rhombohedral Li2MnSnCl6 (space group R3) | r2SCAN+U shifted to the HSE06 gap | photon energy at which the direct absorption coefficient reaches 1 μm⁻¹: 4.39 eV | calculated onset–gap separation (E_onset − E_gap): 0.15 eV | photon energy at which the direct absorption coefficient reaches 10 μm⁻¹: 4.52 eV | direct absorption coefficient at 589 nm: 0.00 per μm | theoretical maximum power conversion efficiency of a 0.5 μm thick solar cell from direct absorption: 0.0 %
monoclinic LaIrIn (space group C2/m) | r2SCAN | ρλ product along the least favorable axis: 38.9 ×10⁻¹⁶ Ω m²
monoclinic CuAu2Zn6 (space group C2/m) | r2SCAN | unscreened free-carrier plasma energy ħω_p: 7.93 eV | lowest principal unscreened plasma frequency: 7.30 eV | lowest plasmon excitation energy: 11.51 eV | negative of the ratio of the real to the imaginary part of the permittivity at 633 nm: 1.1 | αs (opaque sample): 20 % | light transmittance τv of a 10 nm layer: 20 %
orthorhombic MnPd8Bi2 (space group Immm) | r2SCAN | Mn 3d orbital occupancy per atom: 5.4 | occupied Mn 3d band centre relative to EF: -3.07 eV | Pd 4d orbital occupancy per atom: 9.4 | occupied Pd 4d band centre relative to EF: -2.72 eV | Bi 6s orbital occupancy per atom: 1.7 | occupied Bi 6s band centre relative to EF: -11.40 eV